Simulation summary

Q: What does HSE give for a N_{i} center in monoclinic hafnium oxide [P21/c] (charge +2, spin 1/2, about C1 symmetry, nucleus: Hf with 7 O at 2.03 to 2.26 Å and 1 N at 2.93 Å, 2.93 Å from the atom with the most spin) (remark: the isotropic part lacks core polarization)?
A: The isotropic hyperfine coupling constant of ¹⁷⁷Hf is 20.9 MHz and the dipolar ¹⁷⁷Hf hyperfine coupling constant T (A∥ = a_iso + 2T) is 1.63 MHz.

Task: estimate the transition-state theory on HSE06-D3(BJ)//r2SCAN+rVV10 result for (benzene)(1,3-cyclohexadiene)ruthenium adsorbed on amorphous MoO3 with 4.1 OH/nm² (model of the native oxide on Mo) (surface cell area 1.46 nm²) (remark: not checked against measurements; one patch of a glass that a learned potential made).
Answer: Arrhenius activation energy for molecular desorption (250 °C) 1.47 eV, log10(k_des/s⁻¹) for molecular desorption at 150 °C 0.8, log10(k_des/s⁻¹) for molecular desorption at 250 °C 4.2, log10(k_des/s⁻¹) for molecular desorption at 350 °C 6.4 and log10(k_des/s⁻¹) for molecular desorption at 450 °C 8.0

Task: estimate the B3LYP-D4/C-PCM with 12 explicit outer waters result for [PtCl(OH)4(H2O)]- (solvent: water) (singlet state, octahedral geometry).
Answer: mean length of the Pt–Cl bonds 2.353 Å, average Pt–O distance to the hydroxo ligands 2.016 Å, mean Pt–O(aqua) distance 2.088 Å, H-bond count with outer waters (solute as donor) 4 and no. of H-bonds accepted from outer H₂O 9

Task: estimate the CCSD(T) with measured sublimation enthalpies result for the reaction Ru(acac)2(CO)2(g) + 2 O3(g) → Ru(s) + 12 CO(g) + 7 H2(g) (acac: acetylacetonate).
Answer: reaction enthalpy ΔH at T = 298 K -5.80 eV